Calculated properties

We ran PW91 on TaNbP2O10 [P4mm] (remark: doubtful) and found that its directional harmonic mean hole mass ⟨1/m_h*⟩⁻¹ is 1.931 m0.
When MgHfTiO5 [Amm2] is calculated with DFT (r2SCAN), the directional harmonic mean hole mass ⟨1/m_h*⟩⁻¹ is 2.986 m0.
We ran DFT-PBE on a sheet of 1T-HfS2 [P-3m1] (3 layers) and found that its directional harmonic mean hole mass ⟨1/m_h*⟩⁻¹ is 0.266 m0.
We ran rev-vdW-DF2 on a two-dimensional crystal of hexagonal BN (boron nitride) [P-6m2] (2L) and found that its directional harmonic mean hole mass ⟨1/m_h*⟩⁻¹ is 1.316 m0.
When Li2GeWO6 [R-3] is calculated with DFT (LDA), the directional harmonic mean hole mass ⟨1/m_h*⟩⁻¹ is 2.169 m0.
We ran DFT-PBEsol on monoclinic CdMgZn2S3Se [Cm] and found that its directional harmonic mean hole mass ⟨1/m_h*⟩⁻¹ is 0.401 m0, its maximum phonon frequency at Γ (simulation cell) is 346.7 1/cm and its excess enthalpy over a mechanical mixture of R3m CdZn3S3Se and R3m CdMg3S3Se is 5.228 meV/atom.
We ran revPBE on cubic ordered Zn0.75Cd0.25O [P-43m] and found that its directional harmonic mean hole mass ⟨1/m_h*⟩⁻¹ is 0.230 m0 and its excess enthalpy over a mechanical mixture of F-43m ZnO and F-43m CdO is 21.58 meV/atom.
When rhombohedral Ti2Pt2GeSi [R3m] is calculated with DFT-PBEsol, the directional harmonic mean hole mass ⟨1/m_h*⟩⁻¹ is 0.706 m0, the Hill shear modulus is 68.60 GPa, the E_VRH is 181.9 GPa, the c11 is 278.9 GPa and the c12 is 128.4 GPa.
We ran DFT (LDA) on monoclinic ordered W0.5Mo0.5Te2 [Cm] and found that its directional harmonic mean hole mass ⟨1/m_h*⟩⁻¹ is 1.454 m0.
We ran GLLB-SC on triclinic MgCd2ZnTe3S [P1] and found that its directional harmonic mean hole mass ⟨1/m_h*⟩⁻¹ is 0.327 m0.
We ran MS2 on a two-dimensional crystal of ZrPt2Se2S4 and found that its directional harmonic mean hole mass ⟨1/m_h*⟩⁻¹ is 0.946 m0.
When tetragonal Sr2CaMgF8 [I4/mmm] is calculated with DFT-PBEsol, the directional harmonic mean hole mass ⟨1/m_h*⟩⁻¹ is 2.284 m0.
We ran DFT-PBEsol on Y2GaAlN4 [Cm] and found that its directional harmonic mean hole mass ⟨1/m_h*⟩⁻¹ is 3.250 m0 and its maximum phonon frequency at Γ (simulation cell) is 693.2 1/cm.
We ran DFT-PBE on rhombohedral HfGeSi4N8 [R3m] and found that its directional harmonic mean hole mass ⟨1/m_h*⟩⁻¹ is 0.683 m0.
We ran PBE+D3(BJ) on monoclinic SnPtS2Se2 [Pm] (remark: doubtful: the gap is so narrow that the bands may be inverted) and found that its directional harmonic mean hole mass ⟨1/m_h*⟩⁻¹ is 0.297 m0.
We ran PBE+U on orthorhombic CrMoO6 [Pmc2_1] (remark: doubtful) and found that its directional harmonic mean hole mass ⟨1/m_h*⟩⁻¹ is 4.375 m0.
We ran DFT-PBEsol on tetragonal Sr2HfTiO6 [I4/m] (remark: doubtful) and found that its directional harmonic mean hole mass ⟨1/m_h*⟩⁻¹ is 2.024 m0.
We ran DFT-PBEsol on hexagonal GaVC2 [P6_3mc] (remark: doubtful) and found that its directional harmonic mean hole mass ⟨1/m_h*⟩⁻¹ is 0.727 m0.
When triclinic ordered Sn0.0625Ge0.3125Si0.625 [P1] is calculated with DFT-PBEsol, the directional harmonic mean hole mass ⟨1/m_h*⟩⁻¹ is 0.155 m0 and the excess enthalpy over a mechanical mixture of Cm Sn3Si5 and Cm Ge3Si5 is 10.49 meV/atom.
We ran rev-vdW-DF2 on a two-dimensional crystal of orthorhombic germanium monosulfide (3L) (remark: doubtful) and found that its directional harmonic mean hole mass ⟨1/m_h*⟩⁻¹ is 1.865 m0.
We ran DFT (r2SCAN) on a two-dimensional crystal of monoclinic GaSe (gallium selenide) [C2/m] (number of layers: 1) and found that its directional harmonic mean hole mass ⟨1/m_h*⟩⁻¹ is 0.889 m0.
We ran DFT (r2SCAN) on NaLiH4N2 [Fdd2] and found that its directional harmonic mean hole mass ⟨1/m_h*⟩⁻¹ is 1.419 m0 and its maximum phonon frequency at Γ (simulation cell) is 3489 1/cm.
When IrSbS [Pmn21] is calculated with SCAN, the directional harmonic mean hole mass ⟨1/m_h*⟩⁻¹ is 0.455 m0.
We ran DFT-PBE on hexagonal Ba6N2BiSb [P-6m2] and found that its directional harmonic mean hole mass ⟨1/m_h*⟩⁻¹ is 0.207 m0, its Hill shear modulus is 10.43 GPa, its E_VRH is 27.61 GPa, its maximum phonon frequency at Γ (simulation cell) is 425.3 1/cm and its excess enthalpy over a mechanical mixture of P63/mmc Ba3NSb and P63/mmc Ba3NBi is 0.903 meV/atom.
When a sheet of BiTeI [P3m1] (3 layers) is calculated with r²SCAN+D3(BJ), the directional harmonic mean hole mass ⟨1/m_h*⟩⁻¹ is 0.946 m0.
When a two-dimensional crystal of trigonal HfSSe [P3m1] (number of layers: 1) is calculated with DFT (LDA), the directional harmonic mean hole mass ⟨1/m_h*⟩⁻¹ is 0.184 m0.
We ran DFT (r2SCAN) on monoclinic Hf3VO8 [Cm] (remark: doubtful) and found that its directional harmonic mean hole mass ⟨1/m_h*⟩⁻¹ is 7.330 m0.
When rhombohedral GeSb2S2Te2 [R3m] is calculated with rev-vdW-DF2 (remark: doubtful: the gap is so narrow that the bands may be inverted), the directional harmonic mean hole mass ⟨1/m_h*⟩⁻¹ is 0.087 m0.
We ran DFT (LDA) on tetragonal ordered K0.5Na1.5Te [P-4m2] (remark: doubtful) and found that its directional harmonic mean hole mass ⟨1/m_h*⟩⁻¹ is 0.832 m0.
When monoclinic Cd2Zn6S6TeSe [Pm] is calculated with DFT-PBEsol, the directional harmonic mean hole mass ⟨1/m_h*⟩⁻¹ is 0.303 m0 and the excess enthalpy over a mechanical mixture of R3m CdZn3S3Se and R3m CdZn3S3Te is 0.969 meV/atom.
We ran PBE+D3(BJ) on BiSbSeTe2 [Pm] (remark: doubtful: the gap is so narrow that the bands may be inverted) and found that its directional harmonic mean hole mass ⟨1/m_h*⟩⁻¹ is 0.088 m0.
We ran LAK on monoclinic Sn2Ge2SeTe3 [Cm] and found that its directional harmonic mean hole mass ⟨1/m_h*⟩⁻¹ is 0.193 m0.